Computed values

Task: estimate the PBEsol result for the (112̄0) face of MgLaNi₂Ga₂ in No. 164 (6.3 Å thick film).
Answer: density of states within about 0.2 eV of the Fermi level 0.773 states/eV per atom

Task: estimate the PBEsol result for a (0001)-oriented film of BaPb₃ (~14 Å thick, outermost Pb replaced by Sb).
Answer: density of states within about 0.2 eV of the Fermi level 0.601 states/eV per atom

Q: What does HSE06 give for a (010)-oriented film of SrAu₂AgGe (thickness ≈ 9 Å, indexed as {100} in the underlying tetragonal cell, Sn substituted for the outermost Ge)?
A: The density of states within about 0.2 eV of the Fermi level is 0.398 states/eV per atom.

Q: What does HISS give for La₂Ni in No. 12?
A: The density of states within about 0.2 eV of the Fermi level is 0.899 states/eV per atom.

Task: estimate the PBEsol result for a (110)-oriented film of AgIn₅ (~9 Å thick, outermost In replaced by Zn) (remark: doubtful).
Answer: density of states within about 0.2 eV of the Fermi level 0.426 states/eV per atom

Q: What does PBEsol give for the (101̄0) face of Mg₃VRh₄ in No. 166 (3.7 Å thick film)?
A: The density of states within about 0.2 eV of the Fermi level is 0.662 states/eV per atom.

Task: estimate the rMS-RPBEl result for a (101) film of W2Cr (about 12 Å thick ({310} on the underlying cubic axes)).
Answer: density of states within about 0.2 eV of the Fermi level 0.704 states/eV per atom

Task: estimate the SCAN+rVV10 result for the (100) face of Ta₂NbW₂Mo₄ in No. 12 (19.3 Å thick film).
Answer: density of states within about 0.2 eV of the Fermi level 0.592 states/eV per atom

Q: What does r2SCAN give for the (100) face of AgCu in No. 129 (5.7 Å thick film)?
A: The density of states within about 0.2 eV of the Fermi level is 0.308 states/eV per atom.

Task: estimate the rVV10 result for a free-standing 2D crystal of HfZrV₂S₈ in No. 12 (2L).
Answer: density of states within about 0.2 eV of the Fermi level 0.318 states/eV per atom, spin polarisation near the Fermi level 99.32 % and largest spin moment on one atom 0.999 μB

Task: estimate the HISS result for the (101) face of Ti₂Ge in No. 140 (11.7 Å thick film).
Answer: density of states within about 0.2 eV of the Fermi level 0.343 states/eV per atom

Task: estimate the PBEsol result for the (110) face of Fe₂IrAl₃ in No. 123 (8.2 Å thick film).
Answer: density of states within about 0.2 eV of the Fermi level 0.754 states/eV per atom, spin polarisation near the Fermi level -55.32 % and largest spin moment on one atom 1.998 μB

Q: What does vdW-DF-cx give for the (010) face of Ir₅Pt in No. 65 (5.8 Å thick film)?
A: The density of states within about 0.2 eV of the Fermi level is 1.331 states/eV per atom.

Task: estimate the r2SCAN+SOC result for AgAuSn in No. 216.
Answer: density of states within about 0.2 eV of the Fermi level 0.363 states/eV per atom and mean Fermi velocity 11.29 10⁵ m/s

Q: What does r2SCAN give for the (010) face of CuInGa₃ in No. 11 (3.9 Å thick film) (remark: doubtful)?
A: The density of states within about 0.2 eV of the Fermi level is 0.301 states/eV per atom.

Task: estimate the r2SCAN+rVV10 result for the (100) face of BaNiGa₃ in No. 107 (8.8 Å thick film) (remark: doubtful).
Answer: density of states within about 0.2 eV of the Fermi level 0.578 states/eV per atom